First-principles data

tetragonal TlPbXeF3 (P4/nmm) by r²SCAN+rVV10 → formation energy -1.9 eV/atom
cubic Tl2PdF6 (Fm-3m) by r²SCAN → electronic permittivity by r2SCAN 2.98